At the PET-OMat-S (machine-learned potential) level, In3Ta (I4/mmm, no. 139) shows a formation energy of 0.24 eV per atom.